Simulation summary

DFT-PBE gives a neutral Te vacancy (V_Te) (site 3 of 4) in tungsten molybdenum telluride WMoTe4 (P-3m1, trigonal) (36-site supercell) a calculated largest energy gap near the Fermi level of 0.408 eV and a calculated HOMO-LUMO energy gap ΔEHL of 0.408 eV.
HSE06@PBE predicts that a sheet of SnSSe (P21/m, monoclinic) (number of layers: 2) has an E_vac − E_VBM of 6.51 eV.
DFT-PBE gives the (001) surface of FeSi-type chromium monosilicide (film thickness 6.8 Å) (remark: doubtful: it includes the strain energy of another functional's geometry) a surface energy γ of 2.18 J m⁻².
HSEsol gives a neutral Hg-on-S antisite in Hg2SSe (P-4m2) (32-atom cell) a cell spin magnetic moment of 0.000 Bohr magnetons and a maximum spin magnetic moment on a single atom of 0.000 Bohr magnetons.